rhombohedral Fe<sub>2</sub>CoNi<sub>2</sub> (0001) (space group No. 166) (10.1-Å-thick slab) was studied in LDA (VWN) (remark: doubtful: it includes the strain energy of another functional's geometry), where its surface energy per unit area equals 2.25 J m⁻².
Within DFT-r2SCAN, the (100) surface of CaGa3Al (space group I4mm) (10.8 Å film) is found to have an average nearest-neighbor distance of 2.708 Å, a film thickness t from the outermost nuclear positions of 8.972 Å and a minimum interatomic distance of 2.484 Å.
A slab model of the (100) surface of Y<sub>3</sub>Sc<sub>7</sub> (around 8 Å thick, {110} surface in the parent cubic setting, substitutional Hf on the outermost Sc sites) was studied in DFT-HSE06, where its calculated band gap equals 0.00 eV.
Within DFT-r2SCAN, a neutral hafnium vacancy (site 4 of 6) in monoclinic Hf<sub>6</sub>TiC<sub>5</sub>N<sub>2</sub> (space group No. 8) (pure-element reservoirs, 42-atom supercell) is found to have a formation enthalpy of 8.87 eV.